Computed values

We ran PBEsol on a (11-20) slab of PdTeSe in P3m1 (thickness t = 9.8 Å) and found that its WF is 4.64 eV. We ran PBEsol on a (10-10) slab of MgAl in R-3m (thickness t = 3.5 Å) and found that its WF is 3.79 eV. When a (110) slab of TiN (thickness t = 4.5 Å) is calculated with PBE, the WF is 3.26 eV. Measurements on TiN (Fm-3m) find a work function of 3.74 eV (approximate value). We ran PBE+D3(BJ) on a 2D sheet of ordered CuS0.5Te0.5 in P4mm (3-layer slab) (remark: doubtful) and found that its WF is 6.04 eV.